First-principles data

When RhSb3Se3S5 [Cm, No. 8] is calculated with HSE06, the calculated E_gap is 0.0 eV. We ran rMS-RPBEl on C6H8N10O10 [P-1, No. 2] (P = 1.5 GPa) and found that its calculated E_gap is 2.6 eV. We ran r²SCAN+SOC on Ir7RhNi2 [P3m1, No. 156] (uniaxial strain ε = -3% along [0001]) (remark: doubtful: the average over energy may be far from the value at the Fermi level itself, and can even change the other way) and found that its density of states within about 0.2 eV of the Fermi energy is 1.215 states/eV per atom. When AuFeIBr3 [P1, No. 1] is calculated with r²SCANh, the maximum atom-resolved spin moment is 3.858 Bohr magnetons. When La4SnSe3 [I4/mmm, No. 139] (uniaxial strain ε = -1.5% along [110]) is calculated with r2SCAN, the density of states within about 0.2 eV of the Fermi energy is 0.425 states/eV per atom, the energy difference ΔE with respect to the unstrained lattice is 1.597 meV atom⁻¹ and the uniaxial tensile stress (negative in compression) is -1.113 GPa. We ran LDA on a sheet of SnS and found that its VBM depth below vacuum is 4.7 eV. When AuIn [P21/m, No. 11] is calculated with BLYP (remark: doubtful: it includes the strain energy of another functional's geometry), the formation enthalpy is -0.1 eV/atom. Experimentally, AuIn (phase not stated) has a formation enthalpy of -10.8 kcal/mol (298.15 K). We ran LDA+SOC on a two-dimensional structure of WMoO6 and found that its conduction-band effective mass is 0.58 mₑ. When C6H8N2O2 [P21/c] is calculated with DD-RSH-CAM, the calculated direct band gap is 4.882 eV. We ran HISS+SOC on Ag2NiAu [P4/mmm] (at 6 GPa) and found that its calculated E_gap is 0.0 eV. We ran r2SCAN on Cr6FeCo5 [Immm] and found that its density of states within about 0.4 eV of the Fermi energy is 0.848 states/eV per atom, its spin polarization P close to the Fermi level is 81.12 % and its maximum atom-resolved spin moment is 1.798 Bohr magnetons. We ran PBEsol on Zr2WTi2C5 [R-3m, No. 166] (R-3m atomic arrangement with 25% mixed pairs) and found that its K0 is 274 GPa.